Calculated properties

With r2SCAN+rVV10, we obtain for CCl4-III a density-of-states mass of conduction electrons of 12 mₑ, a Nc at 300 K of 9.8e+20 cm^-3, an energy separation between the two lowest conduction bands of 0.00 eV, an effective mass of holes of 4.4 mₑ, a hole density-of-states effective mass of 4.2 mₑ and a Nv at 300 K of 2.1e+20 cm^-3.
Calculations on tetragonal GaLaO2S (P4mm, #99) with r2SCAN yield a density-of-states mass of conduction electrons of 0.25 mₑ, a Nc at 300 K of 3.1e+18 cm^-3, an energy separation between the two lowest conduction bands of 1.87 eV, an effective mass of holes of 1.6 mₑ, a hole density-of-states effective mass of 4.4 mₑ and a Nv at 300 K of 2.3e+20 cm^-3.
Calculations on CaZnAs (C2/m) with r2SCAN yield a density-of-states mass of conduction electrons of 0.66 mₑ, a Nc at 300 K of 1.4e+19 cm^-3, an energy separation between the two lowest conduction bands of 0.48 eV, an effective mass of holes of 0.60 mₑ, a hole density-of-states effective mass of 1.1 mₑ and a Nv at 300 K of 2.9e+19 cm^-3.
With r2SCAN+rVV10, we obtain for C17H15NO (P-1) a density-of-states mass of conduction electrons of 5.2 mₑ, a Nc at 300 K of 3e+20 cm^-3, an energy separation between the two lowest conduction bands of 0.11 eV, an effective mass of holes of 13 mₑ, a hole density-of-states effective mass of 9.5 mₑ and a Nv at 300 K of 7.3e+20 cm^-3.
With r2SCAN+U, we obtain for spinel Cr2CdO4 (Fd-3m, #227) a density-of-states mass of conduction electrons of 0.62 mₑ, a Nc at 300 K of 1.2e+19 cm^-3, a gap to the next-higher conduction band in the same spin channel of 0.00 eV, an energy separation to the opposite-spin conduction band minimum of 0.01 eV, an effective mass of holes of 5.6 mₑ and a hole density-of-states effective mass of 12 mₑ.
Calculations on tetragonal Cs2GeI2Br4 (I4/mmm, #139) with r2SCAN+rVV10 yield a density-of-states mass of conduction electrons of 0.31 mₑ, a Nc at 300 K of 4.2e+18 cm^-3, an energy separation between the two lowest conduction bands of 4.35 eV, an effective mass of holes of 1.2 mₑ, a hole density-of-states effective mass of 3.3 mₑ and a Nv at 300 K of 1.5e+20 cm^-3.
With r2SCAN+rVV10, we obtain for rhombohedral In2Cd3Se3S3 (R3, #146) a density-of-states mass of conduction electrons of 0.19 mₑ, a Nc at 300 K of 2.1e+18 cm^-3, an energy separation between the two lowest conduction bands of 1.44 eV, an effective mass of holes of 1.3 mₑ, a hole density-of-states effective mass of 2.1 mₑ and a Nv at 300 K of 7.6e+19 cm^-3.
With r2SCAN, we obtain for triclinic Cu9Ti2O22B6 (P-1, #2) a density-of-states mass of conduction electrons of 14 mₑ, a Nc at 300 K of 1.4e+21 cm^-3, a gap to the next-higher conduction band in the same spin channel of 0.01 eV, a hole density-of-states effective mass of 11 mₑ, a Nv at 300 K of 9.3e+20 cm^-3 and a separation of the two highest valence bands in the VBM spin channel of 0.04 eV.
Calculations on K2Mo4O13 (P-1) with r2SCAN yield a density-of-states mass of conduction electrons of 12 mₑ, a Nc at 300 K of 9.8e+20 cm^-3, an energy separation between the two lowest conduction bands of 0.03 eV, an effective mass of holes of 30 mₑ, a hole density-of-states effective mass of 16 mₑ and a Nv at 300 K of 1.7e+21 cm^-3.
Calculations on rhombohedral CaCN2 (R-3m, #166) with r2SCAN yield a density-of-states mass of conduction electrons of 0.63 mₑ, a Nc at 300 K of 1.2e+19 cm^-3, an energy separation between the two lowest conduction bands of 2.44 eV, an effective mass of holes of 1.1 mₑ, a hole density-of-states effective mass of 2.0 mₑ and a Nv at 300 K of 6.8e+19 cm^-3.
Calculations on trigonal CoCeKF6 (P-31c, #163) with r2SCAN+U yield a density-of-states mass of conduction electrons of 35 mₑ, a Nc at 300 K of 5.1e+21 cm^-3, a gap to the next-higher conduction band in the same spin channel of 0.00 eV, an energy separation to the opposite-spin conduction band minimum of 0.12 eV, a hole density-of-states effective mass of 37 mₑ and a Nv at 300 K of 5.6e+21 cm^-3.
Calculations on rhombohedral Zr3FeF15 (R-3c, #167) with r2SCAN+U yield a density-of-states mass of conduction electrons of 31 mₑ, a Nc at 300 K of 4.4e+21 cm^-3, a gap to the next-higher conduction band in the same spin channel of 0.00 eV, an energy separation to the opposite-spin conduction band minimum of 1.85 eV, an effective mass of holes of 10 mₑ and a hole density-of-states effective mass of 14 mₑ.
Calculations on barite-type CrBaO4 with r2SCAN yield a density-of-states mass of conduction electrons of 11 mₑ, a Nc at 300 K of 9.3e+20 cm^-3, an energy separation between the two lowest conduction bands of 0.00 eV, an effective mass of holes of 5.1 mₑ, a hole density-of-states effective mass of 9.7 mₑ and a Nv at 300 K of 7.5e+20 cm^-3.
Calculations on orthorhombic SiO2 (Cmce, #64) with r2SCAN yield a density-of-states mass of conduction electrons of 0.61 mₑ, a Nc at 300 K of 1.2e+19 cm^-3, an energy separation between the two lowest conduction bands of 1.68 eV, an effective mass of holes of 2.4 mₑ, a hole density-of-states effective mass of 4.0 mₑ and a Nv at 300 K of 2e+20 cm^-3.
Calculations on triclinic Pu3CaCs2O12 (P-1, #2) with r2SCAN yield a density-of-states mass of conduction electrons of 4.9 mₑ, a Nc at 300 K of 2.7e+20 cm^-3, a gap to the next-higher conduction band in the same spin channel of 0.17 eV, an energy separation to the opposite-spin conduction band minimum of 0.07 eV, an effective mass of holes of 14 mₑ and a hole density-of-states effective mass of 6.8 mₑ.
Calculations on monoclinic Na2YbC2O6F (C2/c, #15) with r2SCAN yield a density-of-states mass of conduction electrons of 21 mₑ, a Nc at 300 K of 2.4e+21 cm^-3, a gap to the next-higher conduction band in the same spin channel of 0.00 eV, an energy separation to the opposite-spin conduction band minimum of 4.80 eV, a hole density-of-states effective mass of 14 mₑ and a Nv at 300 K of 1.4e+21 cm^-3.
Calculations on rhombohedral NiCdNa2Cl6 (R3, #146) with r2SCAN+U yield a density-of-states mass of conduction electrons of 8.7 mₑ, a Nc at 300 K of 6.4e+20 cm^-3, a gap to the next-higher conduction band in the same spin channel of 0.02 eV, an effective mass of holes of 21 mₑ, a hole density-of-states effective mass of 18 mₑ and a Nv at 300 K of 1.9e+21 cm^-3.
With r2SCAN+rVV10, we obtain for orthorhombic MgSrBaAs2 (Cmc21, #36) a density-of-states mass of conduction electrons of 0.63 mₑ, a Nc at 300 K of 1.3e+19 cm^-3, an energy separation between the two lowest conduction bands of 0.52 eV, an effective mass of holes of 0.75 mₑ, a hole density-of-states effective mass of 0.90 mₑ and a Nv at 300 K of 2.1e+19 cm^-3.
Calculations on monoclinic NpY2Na2S6 (C2/m, #12) with r2SCAN+rVV10 yield a density-of-states mass of conduction electrons of 6.9 mₑ, a Nc at 300 K of 4.5e+20 cm^-3, a gap to the next-higher conduction band in the same spin channel of 0.00 eV, an effective mass of holes of 11 mₑ, a hole density-of-states effective mass of 12 mₑ and a Nv at 300 K of 1e+21 cm^-3.
Calculations on monoclinic Sc4YLa3O12 (Pm, #6) with r2SCAN yield a density-of-states mass of conduction electrons of 1.7 mₑ, a Nc at 300 K of 5.8e+19 cm^-3, an energy separation between the two lowest conduction bands of 0.26 eV, an effective mass of holes of 3.3 mₑ, a hole density-of-states effective mass of 6.2 mₑ and a Nv at 300 K of 3.9e+20 cm^-3.
With r2SCAN+rVV10, we obtain for rhombohedral FeTb7I12 (R-3, #148) a density-of-states mass of conduction electrons of 2.7 mₑ, a Nc at 300 K of 1.1e+20 cm^-3, a gap to the next-higher conduction band in the same spin channel of 0.00 eV, an energy separation to the opposite-spin conduction band minimum of 0.05 eV, an effective mass of holes of 1.8 mₑ and a hole density-of-states effective mass of 2.1 mₑ.
Calculations on triclinic Ti3O5F (P-1, #2) with r2SCAN+U yield a density-of-states mass of conduction electrons of 4.5 mₑ, a Nc at 300 K of 2.4e+20 cm^-3, a gap to the next-higher conduction band in the same spin channel of 0.05 eV, an energy separation to the opposite-spin conduction band minimum of 0.06 eV, an effective mass of holes of 4.5 mₑ and a hole density-of-states effective mass of 3.8 mₑ.
Calculations on cubic LiRb2PBr6 (Fm-3m, #225) with r2SCAN+rVV10 yield a density-of-states mass of conduction electrons of 1.2 mₑ, a Nc at 300 K of 3.4e+19 cm^-3, an energy separation between the two lowest conduction bands of 1.22 eV, an effective mass of holes of 1.2 mₑ, a hole density-of-states effective mass of 4.5 mₑ and a Nv at 300 K of 2.4e+20 cm^-3.
With r2SCAN+U, we obtain for trigonal CoBiSeO6 (P-31c, #163) a density-of-states mass of conduction electrons of 2.9 mₑ, a Nc at 300 K of 1.2e+20 cm^-3, an energy separation between the two lowest conduction bands of 0.45 eV, an effective mass of holes of 1.4 mₑ, a hole density-of-states effective mass of 1.9 mₑ and a Nv at 300 K of 6.6e+19 cm^-3.
With r2SCAN+rVV10, we obtain for monoclinic GaHCl2 (C2/c, #15) a density-of-states mass of conduction electrons of 3.1 mₑ, a Nc at 300 K of 1.4e+20 cm^-3, an energy separation between the two lowest conduction bands of 0.03 eV, an effective mass of holes of 5.4 mₑ, a hole density-of-states effective mass of 8.7 mₑ and a Nv at 300 K of 6.4e+20 cm^-3.
With r2SCAN, we obtain for Li2CaTa2O7 (Pnma) a density-of-states mass of conduction electrons of 1.9 mₑ, a Nc at 300 K of 6.4e+19 cm^-3, an energy separation between the two lowest conduction bands of 0.00 eV, an effective mass of holes of 5.2 mₑ, a hole density-of-states effective mass of 8.1 mₑ and a Nv at 300 K of 5.8e+20 cm^-3.
Calculations on BaLaCuTeS2 (Cmcm) with r2SCAN+rVV10 yield a density-of-states mass of conduction electrons of 0.90 mₑ, a Nc at 300 K of 2.1e+19 cm^-3, an energy separation between the two lowest conduction bands of 0.35 eV, an effective mass of holes of 0.74 mₑ, a hole density-of-states effective mass of 1.5 mₑ and a Nv at 300 K of 4.4e+19 cm^-3.
With r2SCAN, we obtain for triclinic Ti2ScLi3S6 (P-1, #2) a density-of-states mass of conduction electrons of 1.2 mₑ, a Nc at 300 K of 3.3e+19 cm^-3, a gap to the next-higher conduction band in the same spin channel of 0.13 eV, an effective mass of holes of 3.6 mₑ, a hole density-of-states effective mass of 7.3 mₑ and a Nv at 300 K of 5e+20 cm^-3.
Calculations on rhombohedral NaTaB2O6 (R-3, #148) with r2SCAN yield a density-of-states mass of conduction electrons of 1.5 mₑ, a Nc at 300 K of 4.8e+19 cm^-3, an energy separation between the two lowest conduction bands of 0.37 eV, an effective mass of holes of 2.3 mₑ, a hole density-of-states effective mass of 8.9 mₑ and a Nv at 300 K of 6.7e+20 cm^-3.
With r2SCAN+rVV10, we obtain for rhombohedral CdK4As2 (R-3m, #166) a density-of-states mass of conduction electrons of 0.26 mₑ, a Nc at 300 K of 3.3e+18 cm^-3, an energy separation between the two lowest conduction bands of 2.05 eV, an effective mass of holes of 3.3 mₑ, a hole density-of-states effective mass of 7.7 mₑ and a Nv at 300 K of 5.3e+20 cm^-3.
Calculations on Li4Sc3PuS8 (R-3m) with r2SCAN yield a density-of-states mass of conduction electrons of 0.76 mₑ, a Nc at 300 K of 1.7e+19 cm^-3, a gap to the next-higher conduction band in the same spin channel of 0.00 eV, an energy separation to the opposite-spin conduction band minimum of 0.12 eV, an effective mass of holes of 6.6 mₑ and a hole density-of-states effective mass of 3.1 mₑ.
Calculations on monoclinic PrRbSiTe4 (P21/m, #11) with r2SCAN+rVV10 yield a density-of-states mass of conduction electrons of 1.1 mₑ, a Nc at 300 K of 2.9e+19 cm^-3, an energy separation between the two lowest conduction bands of 0.28 eV, an effective mass of holes of 0.60 mₑ, a hole density-of-states effective mass of 1.0 mₑ and a Nv at 300 K of 2.6e+19 cm^-3.